According to DFT-LDA, the (11-20) surface of LiBiO3 [R-3c] (10.8 Å film) has an electron affinity of 7.46 eV.